{"formula": "wurtzite GaN doped with 16.7% In on the cation sites", "case": "(0001) film at +3% biaxial strain, one quasi-random Ga40In8N48 cell", "xc": "r2SCAN+rVV10", "remark": "not checked against measurements", "lattice constant a [angstrom]": 3.333, "unit-cell edge c [angstrom]": 5.173}
{"formula": "O vacancy in the vicinity of the a-InGaZnO4/a-HfO2 interface", "case": "6.3 Å into the amorphous InGaZnO4 from interface 1, at a site bonded to 2 Ga + 1 In", "xc": "HSE", "remark": "one site in one model; one charge is only metastable; the glass itself may hold the carrier; a nearby site is lower; a lower state of another sort isn't counted; not converged with the cell's size; a lower structure may be missing; this method missed its lab check", "Fermi level above the amorphous InGaZnO4 VBM at which charge states +2 and +1 have equal formation energy [eV]": 3.21, "E_c − E(+2/+1), amorphous InGaZnO4 [eV]": -0.58, "Fermi level above the amorphous HfO2 VBM at which charge states +2 and +1 have equal formation energy [eV]": 2.97, "E_c − E(+2/+1), amorphous HfO2 [eV]": 2.58}
{"formula": "4H-SiC", "sg": "P63mc", "case": "P on C's site next to interstitial N, 4H polytype, charge 0, on the C site with 4 Si at 1.88 to 1.90 Å", "xc": "r²SCAN", "Si Bader charge (one atom, 2.6 Å from the defect center) [e]": 2.82, "Si Bader charge (one atom, 3.1 Å from the defect center) [e]": 2.68, "Si Bader charge (one atom, 3.3 Å from the defect center) [e]": 2.67, "C Bader charge (one atom, 3.5 Å from the defect center) [e]": -2.75, "Si Bader charge (one atom, 3.7 Å from the defect center) [e]": 2.75, "C Bader charge (one atom, 3.8 Å from the defect center) [e]": -2.73}
{"formula": "AlN", "sg": "P6_3mc", "case": "primary knock-on nitrogen atom, wurtzite structure, bonded to 4 Al, 192-atom cell at 0 K, kicked about 3° off [10-10], 59° from pointing at a bonded neighbour, on a line that passes 0.5 Å from the Al atom 3.6 Å ahead, one trajectory after a recoil of 15.7 eV", "xc": "r2SCAN molecular dynamics", "number of surviving Al vacancies": 0.00, "number of surviving N vacancies": 1, "final count of defect atoms (interstitials + shifted atoms + antisites)": 2, "like-atom replacement count": 0.00, "final PKA distance d_final from its starting site [angstrom]": 2.9}
{"formula": "decomposition of surface-bound CNH to surface NH and a C adatom on Si-terminated tetragonal MoSi2(112)", "xc": "harmonic transition-state theory on optB88-vdW//rev-vdW-DF2", "remark": "the same calculation in rev-vdW-DF2 missed its lab check on barriers; the surface itself rearranges; the barrier may be too low, as DFT didn't follow the whole path", "log10(k_rev/s⁻¹) at 300 °C, per site at unit coverages": 2.1}
{"formula": "the reaction cyclo[CH(SiI)CHCHCHCH]* → cyclo[CH(Si)CHCHCHCH]* + I* on Sc/Si-terminated ScSi(010) (axes c < a < b)", "xc": "harmonic transition-state theory on RPBE//rev-vdW-DF2", "remark": "the path may rise further; a lower path, on which other bonds change too, may exist; the barrier may be far too high, as the path may not begin at the reactant's lowest pose; only an estimate, as no saddle converged", "base-10 logarithm of the forward reaction rate constant in s⁻¹ at 200 °C": -2.5, "base-10 logarithm of the forward reaction rate constant in s⁻¹ at 300 °C": 0.0, "base-10 logarithm of the forward reaction rate constant in s⁻¹ at 400 °C": 1.7}
{"formula": "bare Cu(111)", "case": "reaction Ru(tmm)(CO)3 → Ru(tmm)(CO)2* + CO* (Ru(tmm)(CO)3 = tricarbonyl(trimethylenemethane)ruthenium) at a full inhibitor layer of 2,2,6,6-tetramethyl-3,5-heptanedione (enol) (bound by Hthd → C11H19O2* + ½ H2; 1.3 per nm²), less one molecule per cell,, 1.48 nm² cell", "xc": "rev-vdW-DF2//r2SCAN+rVV10", "remark": "not checked against measurements; the inhibitors move aside, over an unknown barrier", "reaction energy from the separated reactants to the adsorbed products [eV]": -1.18}
{"formula": "amorphous InGaZnO4", "case": "Ga atom (bonded to 4 O; 3.63 Å from the defect) at interstitial H (charge +1; as a hydroxyl; nearest metals Zn at 2.5 Å, In at 2.6 Å, Ga at 3.0 Å, In at 3.0 Å and In at 3.2 Å)", "xc": "r²SCAN", "remark": "such values missed their lab check; a learned potential made the glass; includes a lasting rearrangement of the glass", "NQCC C_Q for Ga-71 [MHz]": -20.7, "EFG tensor asymmetry": 0.75}
{"formula": "non-crystalline HfO2 with 6.7 surface OH groups per square nanometer", "case": "dichlorobis(cyclopentadienyl)hafnium adsorbed on a full inhibitor layer of (dimethylamino)trimethylsilane (bound by SiMe3(NMe2) + H* → SiC3H9* + C2H7N; 2.5 per nm²), less one molecule per cell,, 1.19 nm² cell", "xc": "rev-vdW-DF2//r2SCAN+rVV10", "remark": "not checked against measurements; one patch of a glass that a learned potential made", "molecular adsorption energy (negative if bound) [eV]": -0.95}
{"formula": "gas-phase dissociation THF⁺ → C4H7O⁺ (SMILES [CH]1CCCO1) + H", "case": "parent molecule: tetrahydrofuran", "xc": "ωB97M-V//ωB97X-D3(BJ)", "remark": "not checked against measurements", "E_diss at 0 K [eV]": 0.82}
{"formula": "clean Si(001)-2×1", "case": "reaction SnH4(g) → SnH3* + H* (dissociative adsorption) at neighbouring atoms of two dimers in one row (bare Ge and bare Ge), 2.36 nm² cell", "xc": "r2SCAN+rVV10", "ZPE correction to the activation barrier, relative to the adsorbed state [eV]": -0.02, "zero-point energy correction to the transition-state energy relative to the separated reactants [eV]": 0.01, "ΔE_ZPE of adsorption, prior to reaction [eV]": 0.03}
{"formula": "Si", "case": "yttrium interstitial, charge +2, spin 1/2, about C3v symmetry, nucleus: Si with 4 Si at 2.35 to 2.36 Å, 6.11 Å from the atom with the most spin, mean of 6 alike", "xc": "PBEsol on HSE06 geometries", "remark": "the isotropic part lacks core polarization", "Fermi-contact hyperfine coupling a for silicon-29 [MHz]": -7.80, "axial spin-dipolar term b of the ²⁹Si A-tensor (A∥ = a_iso + 2b) [MHz]": -0.40}
{"formula": "fluorinated bixbyite Y2O3(111), F areal density 3.1 × 10¹⁴ cm⁻²", "case": "ligand transfer F* + Si(CH3)4 → CH3* + SiF(CH3)3, which hands CH3 to a top Y atom (originally bonded to 3 O and 3 F), 1.94 nm² cell", "xc": "r2SCAN+rVV10", "r(C-Y) at the TS, bond formed [angstrom]": 2.87, "r(Si-F) at the TS, bond formed [angstrom]": 1.72, "r(Si-C) at the TS, bond broken [angstrom]": 2.37, "r(F-Y) at the TS, bond broken [angstrom]": 4.75, "lower bound on the imaginary frequency of the transition state [cm-1]": 117}
{"formula": "surface step Ru(C2H5)* + H* → Ru* + C2H6* on a Ru(10-11) surface", "xc": "RPBE//rev-vdW-DF2", "remark": "the saddle is only one stage's, and another may be higher; DFT didn't follow the whole path", "E_TS − E_IS, with the reactants adsorbed separately as the initial state [eV]": 0.95}
{"formula": "atomic fluorine overlayer on the molybdenum/nitrogen-terminated (001) facet of beta-phase Mo2N", "case": "1.08 nm² cell", "xc": "r2SCAN+rVV10//rev-vdW-DF2", "remark": "not checked against measurements; the surface itself rearranges; at best metastable in rev-vdW-DF2; may be far too high, as forms that rebuild the surface were set aside", "average formation energy per adsorbate at a coverage of 20.4 nm⁻², relative to gas-phase F2 [eV]": -3.34}
{"formula": "SiH4 adsorbed on bare hexagonal La2O3(0001)", "case": "coverage 0.83 per nm², intact", "xc": "ωB97M-V//r2SCAN+rVV10", "remark": "not checked against measurements", "adsorption energy (negative if bound) [eV]": -0.56}